near-interface As dangling bond in Al₂O₃/In₀.₅Ga₀.₅As(110) with two As-Ga back bonds and one As-In back bond, 1.0 Å into the In0.5Ga0.5As from interface 1, the upper (110) face of In0.5Ga0.5As against Al2O3, total charge 0, reaction: As• + NH3 → As-NH2 + H / r2SCAN (remark: one path at one site in one model; the released atom ends up bonded, not free; an end point may not be fully relaxed; more than one step, with one saddle converged; the path dips below its start; only H's modes are counted; not checked against measurements) / ZPE correction to the forward barrier (H): -0.228 eV / zero-point energy of the transition state minus that of the reactant state, with deuterium: -0.161 eV / ΔZPE‡_rev (H): -0.122 eV / zero-point energy correction to the reverse barrier for deuterium: -0.086 eV / zero-point energy correction to the reaction energy, with hydrogen: -0.106 eV / zero-point energy contribution to ΔE of reaction, with deuterium: -0.075 eV
C₂H₆* → C₂H₅* + H* on Ir(100) / rev-vdW-DF2 (remark: this method missed its lab check) / activation barrier relative to the adsorbed reactant: 0.30 eV / apparent activation energy relative to the gas-phase reactant: 0.00 eV
the gas-phase protolysis Ti(CH3)Cl3 + CH3CH(CH3)OH → Ti(CH3CH(CH3)O)(CH3)Cl2 + HCl / transition-state theory with Eckart tunneling on PBE0-D3(BJ)//ωB97X-D3(BJ) (remark: the same calculation in ωB97M-V missed its lab check on rates) / log10(k∞/cm³ molecule⁻¹ s⁻¹) at 100 °C: -16.2 / log10(k∞/cm³ molecule⁻¹ s⁻¹) at 200 °C: -16.1 / log10(k∞/cm³ molecule⁻¹ s⁻¹) at 300 °C: -16.0 / log10(k∞/cm³ molecule⁻¹ s⁻¹) at 400 °C: -15.9
pristine TiN(100), surface Ti atom (bonded to 5 N, and to Se of the adsorbate; 0.1 Å below the adsorbate-free surface's top heavy atom) beside intact adsorbed H2Se, coverage 0.86 per nm² / RPBE ΔSCF on r2SCAN+rVV10 geometries (remark: its lab check passed, but had no case like this; its calibration, in a metal, may not carry over) / EB(Ti 2p3/2) (EF = 0, calibrated to one experimental line): 454.79 eV
the reaction H2* → 2 H* on Al/Co-terminated CoAl(110) precovered with 7.7 CH3 per nm², 0.91 nm² cell / optB88-vdW//rev-vdW-DF2 (remark: the same calculation in rev-vdW-DF2 missed its lab check on clean surfaces' barriers; the clean surface's value is doubtful; it binds differently on the clean surface) / coverage-induced shift of the transition-state energy from its clean-surface value, both relative to the gas phase: 1.18 eV
wurtzite GaN (space group P63mc), Cd on Ga's site next to P on N's site, charge 0, spin 1/2, about Cs symmetry, nucleus: Ga with 3 N at 1.92 to 1.93 Å and 1 P at 2.23 Å, 2.23 Å from the atom with the most spin / HSE06 (remark: the isotropic part lacks core polarization) / isotropic hyperfine parameter a(⁶⁹Ga): -49.9 MHz / ⁶⁹Ga anisotropic hyperfine parameter b (A∥ = a + 2b): 1.97 MHz
Zn₂SnO₄ (P₄₁₂₂) with Al replacing 6.25% of the Zn atoms, i.e. 1.5×10²¹ Al atoms per cm³, periodic array of neutral dopants, site beside 6 O, at the undoped r2SCAN lattice, site symmetry 2 / r2SCAN (remark: not checked against measurements) / spin-orbit correction to the Fermi energy measured from the conduction band minimum of the undoped host with rigid bands at the same electron density: 0.000 eV
amorphous oxide of In and Ga in the atomic ratio 3:1, O atom (bonded to 3 In and 1 Ga at 2.07 to 2.21 Å), defect-free, quenched sample 7 / r2SCAN (remark: such values missed their lab check; a learned potential made the glass) / electric quadrupole coupling constant C_Q of the O-17 nucleus: 2.23 MHz / EFG asymmetry parameter η: 0.21
tetragonal rutile SnO₂, niobium-zinc pair (Nb(Sn)–Zn(Sn)), charge 0, spin 1/2, about Cs symmetry, nucleus: Nb with 6 O at 1.84 to 2.10 Å, part of the defect, 4.91 Å from the atom with the most spin / DD-PBE0 on HSE06 geometries (remark: transition-metal guests' couplings missed their lab check) / isotropic part of the ⁹³Nb hyperfine tensor: -0.07 MHz / axial part (A∥ − A_iso)/2 of the niobium-93 hyperfine tensor: 0.15 MHz
diamond cubic Si (space group Fd-3m), In on Si's site next to interstitial Ni, charge 0, spin 1/2, about Cs symmetry, nucleus: Si with 3 Si at 2.33 to 2.35 Å, 1 Ni at 2.35 Å and 1 In at 2.68 Å, 2.35 Å from the atom with the most spin, mean of 2 alike / PBEsol on HSE06 geometries (remark: the isotropic part lacks core polarization) / isotropic HFCC of ²⁹Si: -8.45 MHz / A_dip(²⁹Si) (A∥ = A_iso + 2A_dip): -10.7 MHz
monoclinic HfO₂, indium-nitrogen pair (In(Hf)–N(O)), charge +1, spin 1/2, on the O site with 3 Hf at a mean 2.08 Å, about C1 symmetry, nucleus: Hf with 7 O at 2.05 to 2.27 Å, 3.08 Å from the atom with the most spin / HSE06 (remark: the isotropic part lacks core polarization) / ¹⁷⁷Hf A-tensor eigenvalue of smallest magnitude: 14.9 MHz / ¹⁷⁷Hf principal hyperfine coupling constant (middle by magnitude): 15.0 MHz / largest-magnitude principal value of the ¹⁷⁷Hf hyperfine tensor: 19.4 MHz
vapor-phase conversion of SiH₂(OCH₃)₂ and BH₃ into SiH₃OCH₃ and BH₂OCH₃ by exchange of ligands / ωB97X-D3(BJ) / ΔrS(298 K, 1 bar): 17.2 J/(mol K) / change in zero-point energy on reaction: 5.8 kJ/mol